crystal; system; functional; center–ligand internuclear distance R(Cr–I) [Å]; ∠I–Cr–I [°]
gaseous CrI2⁻; sextet, anion of: chromium diiodide; ωB97X-D3(BJ); 2.632; 180